DFT results

[r²SCAN] α-Al2O3 (space group R-3c), La on Al's site, charge 0 (remark: such values missed their lab check, which had only other elements): initial-state Al 2p core-level shift (CLS) in binding energy vs. pristine bulk, mean over 3 atoms 3.0 Å from the defect centre = -0.01 eV, initial-state Al 2p BE shift vs. pristine bulk (one atom, 3.1 Å from defect center) = -0.23 eV
[r²SCAN] wurtzite AlN (space group P63mc), Si on Al's site, charge -1 (remark: such values missed their lab check, which had only other elements): initial-state Al 2p core-level shift (CLS) in binding energy vs. pristine bulk, mean over 2 atoms 2.5 Å from the defect centre = -0.64 eV, initial-state Al 2p core-level shift (CLS) in binding energy vs. pristine bulk, mean over 2 atoms 2.8 Å from the defect centre = -0.24 eV, initial-state Al 2p core-level shift (CLS) in binding energy vs. pristine bulk, mean over 2 atoms 3.1 Å from the defect centre = -0.46 eV, initial-state Al 2p core-level shift (CLS) in binding energy vs. pristine bulk, mean over 2 atoms 3.2 Å from the defect centre = -0.45 eV, initial-state Al 2p BE shift vs. pristine bulk (one atom, 3.5 Å from defect center) = -0.65 eV, initial-state Al 2p core-level shift (CLS) in binding energy vs. pristine bulk, mean over 2 atoms 3.6 Å from the defect centre = -0.67 eV